Computed values

[r2SCAN meta-GGA] Ti solutes at the symmetric Σ11 (113)[1-10] tilt boundary in fcc Rh, substituted for Rh, areal solute concentration 8.35 atoms/nm²: shortest Ti-Rh distance = 2.47 Å, shortest Ti-Ti distance = 2.69 Å, Bader charge of the Ti solute = 1.39 e, expansion normal to the boundary, relative to the clean one = 0.00 Å